Calculated properties

compound & symmetry & case & functional & remark & E$_{vac}$ − E$_{CBM}$ [eV] \\
\hline
Rb3AuSn4 & Pmmn & (001) surface, 13.1 Å film & DFT-PBEsol & - & 2.95 \\
BaZnO$_2$ (barium zincate) & Pnma & (100) slab, 14.9 Å thick film & r²SCAN+SOC & - & 1.39 \\
(100) CdCa$_2$AsSb surface & Cmc2$_1$ & 6.6 Å thick film & DFT-PBEsol & - & 3.82 \\
Cs4RuO4 & I4/m & (100) surface, 17.0 Å film & DFT-HSE06 & not the ground state & 0.93 \\
CdHgSeTe & R3m & (11-20) surface, 6.7 Å film & DFT-r2SCAN & - & 4.29 \\
Sc$_2$CF$_2$ & P$\bar{3}$m1 & 2D form, 4L & DFT (LDA) & - & 4.46 \\
(100) trirutile WNbLiO$_6$ surface & - & 9.4 Å thick film & r²SCAN+rVV10 & - & 4.65 \\
(001) Pb$_2$HgBr$_4$ surface & C2/m & 14.4 Å thick film & DFT-HSE06 & - & 4.07 \\
SiAs (silicon arsenide) & - & neutral Si vacancy (site 3 of 3) in a sheet, supercell of 36 atoms & DFT (LDA) & - & 4.66 \\
(11$\bar{2}$0) K$_6$AsBi surface & P$\bar{6}$m2 & 5.9 Å thick film & DFT-r2SCAN & - & 1.76 \\
PbFCl-type bismuthyl bromide & - & 2D form, 1L & DFT (LDA) & - & 5.04 \\
(11$\bar{2}$0) Ba$_4$N$_2$HBr surface & R$\bar{3}$m & 4.0 Å thick film & r²SCAN+D3(BJ)-ATM & - & 0.91 \\